DFT results

We ran RPBE//r2SCAN+rVV10 on the reaction N(g) → N(surface) on N/Cu(100) with 3.9 N atoms nm⁻² adsorbed on the originally clean surface (cell area 1.01 nm²) (remark: r2SCAN+rVV10 missed its lab check) and found that its mean reaction energy (from zero up to this coverage) is -4.21 eV.
We ran RPBE//r2SCAN+rVV10 on the reaction HCl(g) → Cl(surface) + 1/2 H2(g) on Cl/Si(100), coverage 8.5 Cl nm⁻², adsorbed on the clean p(2×2) buckled-dimer reconstruction (cell area 1.18 nm²) (remark: r2SCAN+rVV10 missed its lab check on metals; a rebuilt layer, which a real surface needn't reach) and found that its mean reaction energy (from zero up to this coverage) is -1.08 eV.